HSE06+SOC predicts that p-type transport in BaP2 in P21/c has a Seebeck coefficient α for a doping density of 1e+18/cm³ at 600 K of 695 uV/K, a Seebeck coefficient α for a doping density of 1e+19/cm³ at 600 K of 498 uV/K, a Seebeck coefficient α for a doping density of 1e+20/cm³ at 600 K of 305 uV/K and a Seebeck coefficient α for a doping density of 1e+21/cm³ at 600 K of 136 uV/K.
r2SCAN+rVV10 gives BiTe in P-3m1 a phonon band centre of 80 1/cm, a Debye temp. (from avg. phonon frequency) of 153 K, a largest phonon band gap of 0 1/cm, a zero-point energy of 14.9 meV/atom and a cv at 298 K of 0.146 kJ/(kg K).
r2SCAN meta-GGA gives L10 CoNi in P4/mmm (remark: without LO-TO splitting) a highest Γ-point phonon frequency of 276 1/cm.
HSE06+SOC gives holes in MgSe in R3m a Seebeck coefficient α for a doping density of 1e+18/cm³ at 600 K of 675 uV/K, a Seebeck coefficient α for a doping density of 1e+19/cm³ at 600 K of 477 uV/K, a Seebeck coefficient α for a doping density of 1e+20/cm³ at 600 K of 282 uV/K and a Seebeck coefficient α for a doping density of 1e+21/cm³ at 600 K of 111 uV/K.
r2SCAN meta-GGA gives Ca4Bi2O9 in P-3c1 an average linear thermal expansion coefficient at 300 K of 8.4 ppm/K, a mean coefficient of linear thermal expansion from 300 to 1000 K of 9.8 ppm/K, a full-QHA average linear expansion coefficient α at 300 K of 8.7 ppm/K, a mode-averaged Grüneisen parameter ⟨γ⟩ at T = 300 K of 1.15, a thermal pressure coefficient at 300 K of 2.7 MPa/K and a zero-point volume expansion of 0.75 % of volume.
r2SCAN meta-GGA gives ZnCrO4 (zinc chromate) in Cmcm an electron–LO-phonon coupling constant αe of 3.34, a polaron binding energy E_pol (electron) of 182 meV, a m*_pol (electron) of 5.2 m0, a Fröhlich α (holes) of 2.58, a hole-polaron binding energy Eb of 138 meV and a hole effective mass including the polaron correction of 2.4 m0.
r2SCAN meta-GGA gives Zr4BN3 in Pm-3m a phonon energy at 50% accumulation of the 77 K electrical resistivity of 16 meV.
HSE06 hybrid DFT gives TeSe2O6 in R3 an ε∞ of 4.54, a refractive index n of 2.13, a Δn of 0.314, a sub-gap reflectivity R of 0.130 and an electronic polarizability of 17.9 Å³ per formula unit.
r2SCAN+SOC predicts that p-type transport in ordered GeTe0.5Se0.5 in R-3m (remark: The undoped crystal's own electrons and holes change the coefficient by 10 μV/K or more up to 10¹⁸ per cm³ at 600 K and up to 10¹⁹ at 900 K, and the second set's often at heavier doping and lower temperature too. Those values hang on the gap, and on giving electrons and holes the same relaxation time. r2SCAN usually makes a gap too narrow. HSE06 gives these bands a gap of 0.44 eV) has a highest power factor normalised by the relaxation time at 300 K with a Seebeck coefficient of magnitude no less than 100 microvolts per K of 4.2 ×10¹⁰ W/(m K² s).
r2SCAN meta-GGA gives InPS4 in I-4 (at 600 K) a force from third-order IFCs as % of that from second-order IFCs at classical thermal displacements of 23, a percent of heat-carrying phonon scattering due to four-phonon processes of 26 and a percentage contribution of tunneling to thermal conductivity of 5.
HSE06+SOC gives p-type transport in ε-molybdic oxide a largest ratio of power factor to scattering time at 300 K of 18 ×10¹⁰ W/(m K² s), a largest ratio of power factor to scattering time at 600 K of 35 ×10¹⁰ W/(m K² s) and a largest ratio of power factor to scattering time at 900 K of 52 ×10¹⁰ W/(m K² s).
r2SCAN meta-GGA predicts that svyatoslavite (CAS2) has an elastic tensor component C46 of 3.8 GPa.